Q: What does HSE06 give for a neutral As-on-P antisite (site 4 of 7) in Ga8P7As (P1) (32-atom cell, from the pure elements) (remark: doubtful: it includes the strain energy of another functional's geometry)?
A: The formation enthalpy is 0.17 eV.

Task: estimate the r2SCAN result for the neutral Ag vacancy (V_Ag) in AgAl3Ti2 (R-3m, #166) (24 atoms per supercell, pure elements as reference) (remark: doubtful).
Answer: formation enthalpy 0.87 eV

Task: estimate the TASK result for a 2D sheet of HfS4Sn (Pmc21, #26) (2L).
Answer: ionization energy 7.08 eV

Task: estimate the MACE-MPA-0 (machine-learned potential) result for CoRh (C2/m, #12) (remark: without LO-TO splitting).
Answer: highest Γ-point phonon frequency 215 cm⁻¹

Q: What does r2SCAN give for Fe substituting for Ni (site 2 of 2) in alpha-NiMoO4 (C2/m) (1 in 4)?
A: The ΔE_sub is -0.36 eV.

Q: What does PBEsol give for SiY2Zn5 (P21/m, #11)?
A: The electronic density of states near the Fermi level (within about 0.4 eV) is 0.364 states/eV per atom.

Task: estimate the PBEsol result for Hf4MoPd3 (P4/mmm, #123).
Answer: stiffness matrix element C33 210.8 GPa, stiffness matrix element C44 52.23 GPa, Poisson's ratio ν_H in the Hill approximation 0.378, longitudinal wave speed c_L in a polycrystal 4.111 km s⁻¹, S-wave velocity of the polycrystalline material 1.820 km s⁻¹ and elastic Debye temperature θ_D 234.6 K

Q: What does PBEsol give for substitutional Mg on the Cu site (Mg_Cu) in stannite-type Cu2HgSe4Sn (on 1 of 8 sublattice sites)?
A: The ΔE_sub is -1.41 eV.

Q: What does PBEsol give for the La2Mg (110) surface (P4/mmm, #123) (7.9 Å thick)?
A: The electron work function is 3.21 eV.

Q: What does HSE06 give for a (010) film of LaCo2Zn5 (about 7 Å thick (on the ordered crystal's own axes)) (remark: doubtful)?
A: The electronic density of states near the Fermi level (within about 0.2 eV) is 0.365 states/eV per atom.

Q: What does optB86b-vdW give for a (101) film of W2Mo (about 12 Å thick ({310} on the underlying cubic axes), with Ta for the outermost W)?
A: The electron work function is 4.01 eV.

Task: estimate the r2SCAN result for InRh2U2 (P4/mbm, #127).
Answer: electronic density of states near the Fermi level (within about 0.4 eV) 1.245 states/eV per atom, spin polarisation near the Fermi level 48.44 % and maximum spin magnetic moment on a single atom 2.008 μB

Task: estimate the LDA result for substitutional Sb on the S site (Sb_S) (next to 1 In, 2 Mg and 1 Sc) in InMgS4Sc (Imma, #74) (on 1 of 16 sublattice sites) (remark: doubtful).
Answer: cell spin magnetic moment 0.088 μB and maximum spin magnetic moment on a single atom 0.024 μB

Q: What does r2SCAN+SOC give for Ca2InPd4Sn (P-3m1, #164)?
A: The electronic density of states near the Fermi level (within about 0.2 eV) is 0.451 states/eV per atom.

Q: What does r2SCAN give for substitutional Sb on the Pt site (Sb_Pt) (site 2 of 3) in PtS (P42/m, #84) (on 1 of 16 sublattice sites)?
A: The calculated E_LUMO − E_HOMO is 0.000 eV.

Q: What does HSE06 give for the neutral Hg vacancy (V_Hg) in HgPd5Se (P4/mmm, #123) (28 atoms per supercell, pure elements as reference) (remark: doubtful: it includes the strain energy of another functional's geometry)?
A: The formation enthalpy is 2.59 eV.

Task: estimate the HSE06 result for Co4NiPd (P3m1, #156).
Answer: calculated energy band gap 0.00 eV

Q: What does PBEsol give for AsCd2CsKSb (P1, #1)?
A: The volume per atom is 31.5 A^3/atom.

Task: estimate the optB88-vdW result for a neutral Sr vacancy (4-fold site) in Sr6ZnBi2 (P31m) (27-atom cell, from the pure elements).
Answer: formation enthalpy 0.58 eV

Q: What does r2SCANh give for Ag3Mn3Na3STe5 (P3, #143) (well-separated dopants) (remark: not the ground state)?
A: The calculated width of the largest electronic gap close to E_F is 1.196 eV, the calculated E_LUMO − E_HOMO is 1.196 eV, the cell spin magnetic moment is 30 μB and the maximum spin magnetic moment on a single atom is 4.553 μB.

Task: estimate the optB88-vdW result for substitutional Br on the N site (Br_N) in cubic InN (on 1 of 16 sublattice sites) (remark: doubtful: it includes the strain energy of another functional's geometry).
Answer: ΔE_sub 0.88 eV

Q: What does PBEsol give for the In2Ir (110) surface (Fm-3m, #225) (4.5 Å thick)?
A: The calculated energy band gap is 0.00 eV.

Q: What does LAK give for In substituting for Pd in Zr3PtPd2Zn3 (P31m) (1 in 6) (remark: doubtful: it includes the strain energy of another functional's geometry)?
A: The ΔE_sub is 0.97 eV.

Task: estimate the PBEsol+DMFT result for Sr2CoO2Cl2 (I4/mmm).
Answer: largest lasting magnetic moment of any d shell in the paramagnetic regime 2.856 μB and largest instantaneous d-shell magnetic moment 2.886 μB

Q: What does r2SCAN+SOC give for substitutional Mo on the Ta site (Mo_Ta) (site 3 of 3) in C5NbTa3V (R3m, #160) (11.1% Mo substitution)?
A: The electronic density of states near the Fermi level (within about 0.4 eV) is 0.392 states/eV per atom.

Task: estimate the HSE06 result for Al4CS4 (Cmc21).
Answer: volume per atom 19.7 A^3/atom

Q: What does HSE06 give for the AgAl3Cu (110) surface (I4mm, #107) (4.0 Å thick)?
A: The calculated energy band gap is 0.00 eV.

Task: estimate the PBEsol result for Ca2IrLa (Pnma, #62).
Answer: lowest q = 0 optical phonon frequency ν_opt (minus sign if imaginary) 36.40 cm⁻¹

Q: What does HSE06 give for AlGa3P2Sb2 (R3m, #160) (remark: doubtful: it includes the strain energy of another functional's geometry)?
A: The ΔE_f is -0.31 eV per atom.

Task: estimate the optB88-vdW result for the (001) surface of Hf2N (Pnnm) (6.4 Å film).
Answer: electronic density of states near the Fermi level (within about 0.2 eV) 0.858 states/eV per atom

Q: What does HSE12s+SOC give for Ba2MgF6 (I4/mmm)?
A: The calculated minimum direct band gap is 9.549 eV.

Task: estimate the TPSS result for AgCsS3 (C2/c, #15).
Answer: calculated energy band gap 1.66 eV